Computed values

Within r2SCAN+rVV10, polar orthorhombic (Pca21) HfO2 with Dy on 18.8% of the cation sites and compensating vacancies on 4.69% of the O sites (zero external stress, random alloy modelled by one Hf26Dy6O61 SQS) (remark: the polar phase is strongly distorted) is found to have an effective coordination number of Dy of 7.0, a mean bond length of Dy of 2.312 Å, an effective coordination number of Hf of 6.5, a mean bond length of Hf of 2.127 Å, an effective coordination number of O of 3.4 and a mean bond length of O of 2.150 Å.

Within r2SCAN+rVV10, Dy-doped m-Hf0.5Zr0.5O2 (P21/c), 18.8 cat% Dy, with 4.69% compensating O vacancies (zero external stress, random alloy modelled by one Hf13Zr13Dy6O61 SQS) is found to have an effective coordination number of Dy of 6.6, a mean bond length of Dy of 2.289 Å, an effective coordination number of Hf of 6.6, a mean bond length of Hf of 2.126 Å, an effective coordination number of Zr of 6.2 and a mean bond length of Zr of 2.122 Å.

Within r2SCAN+rVV10, charge-compensated Dy-doped tetragonal HfO2 (P42/nmc) with Dy on 12.5% of cation sites and vacancies on 3.12% of O sites (zero external stress, random alloy modelled by one Hf28Dy4O62 SQS) (remark: the tetragonal cell is distorted, and is tetragonal only on average) is found to have an effective coordination number of Dy of 7.8, a mean bond length of Dy of 2.343 Å, an effective coordination number of Hf of 6.7, a mean bond length of Hf of 2.135 Å, an effective coordination number of O of 3.4 and a mean bond length of O of 2.154 Å.